Calculated properties

Zn3Cr3O8 (space group R-3m); HSE06 hybrid DFT; calculated Eg^dir 0.44 eV; crystal density 5.49 g/cm^3; decomposition energy (negative if stable) 73 meV per atom
Bi2MoO6 (space group Cmce); HSE06 hybrid DFT; calculated Eg^dir 1.19 eV
CaB2C6 (space group Amm2); HSE06 hybrid DFT; calculated Eg^dir 0.94 eV
Tl3SiTe3 (space group P-1); r2SCAN+rVV10; calculated Eg^dir 1.22 eV